[r2SCAN+rVV10] SnNS [P21/c] (remark: has imaginary modes; without LO-TO splitting): highest zone-center phonon = 2375 cm-1
[r2SCAN+rVV10] Bi₃InTe₆ [R3m] (remark: without LO-TO splitting): highest zone-center phonon = 154 cm-1